First-principles data

We ran PBEsol+SOC on GdMn₂Si₂ [I4/mmm, tetragonal] and found that its calculated band gap is 0.00 eV.
We ran B3PW91 on HgHfN₂ [P3m1, trigonal] and found that its calculated band gap is 1.70 eV.
We ran optB88-vdW on Ba₃CaS₄ [Pm3̄m, cubic] and found that its calculated band gap is 2.27 eV.
We ran HSE06+D3(BJ) on BiSb3S3Te3 [Pm] and found that its calculated band gap is 0.42 eV.
We ran r2SCAN+rVV10 on CsVCl₃ (cesium trichlorovanadate(II)) [P6₃/mmc, hexagonal] (remark: doubtful: the run may have ended in a false, metastable or unconverged electronic or spin state) and found that its calculated band gap is 0.00 eV.
When MgCoNi₃O₈ [R3̄m, rhombohedral] (ε_biax = -1.5% in the (112̄0) plane) is calculated with hybrid DFT (HSE06), the calculated band gap is 0.00 eV.
We ran vdW-DF on TlRbLi₂Te₂ [P4mm, tetragonal] and found that its calculated band gap is 1.64 eV.
When In2Al2STe3 [P3m1] (+2% biaxial strain in the (0001) plane, other dimensions held) is calculated with DFT (LDA), the calculated band gap is 0.34 eV.
We ran DFT (LDA) on Os₃O₆Br₅Cl [Fmm2, orthorhombic] ([100] axis strained uniaxially by +1%) and found that its calculated band gap is 0.00 eV.
We ran MS-PBEl on C₇H₅FO₂ (fluorobenzoic acid) [P2₁, monoclinic] and found that its calculated band gap is 2.60 eV.
When PtSe₂ (platinum(IV) selenide) [P2₁/c, monoclinic] is calculated with hybrid DFT (HSE06), the calculated band gap is 1.91 eV. Measurements on PtSe2 (1T, P-3m1) find a band gap of 0.62 eV (film, bilayer, scanning tunneling spectroscopy).
When SbGaCl₆ [C2, monoclinic] is calculated with HSE06+D3, the calculated band gap is 3.91 eV.